DFT results

Q: What does transition-state theory on rev-vdW-DF2//r²SCAN+rVV10 give for the reaction WF6 → WF5* + F* at a full inhibitor layer of bis(dimethylamino)dimethylsilane (bound by SiMe2(NMe2)2 + H* → SiC4H12N* + C2H7N; 2.1 per nm²) on amorphous SiO₂ surface with an OH density of 4.1 nm⁻² (1.45 nm² slab cell, gas phase at 10 Pa) (remark: not checked against measurements; an unconfirmed saddle; one patch of a glass that a learned potential made; the slab has a lower form; with estimated vibrations)?
A: The log10 of the rate constant of the reaction from the adsorbed state in s⁻¹ (400 °C) is -1.6.

Q: What does transition-state theory on ωB97M-V//r²SCAN+rVV10 give for the reaction N-H* + Ru(tmm)(CO)3 → N-Ru(CO)3(tmm·H)* (Ru(tmm)(CO)3 = tricarbonyl(trimethylenemethane)ruthenium) at a full inhibitor layer of benzenethiol (bound by PhSH + NH2* → C6H5S* + NH3; 3.4 per nm²) on amorphous Si3N4 with 4.3 NH2 and 4.3 NH per nm² (1.16 nm² cell, gas at 10 Pa) (remark: not checked against measurements; from a constrained structure, not a true saddle; its edge-sharing tetrahedra may be unusually reactive; one patch of a glass that a learned potential made; the slab has a lower form; with estimated vibrations)?
A: The log10 of the rate constant of the reaction from the adsorbed state in s⁻¹ (250 °C) is -27.8.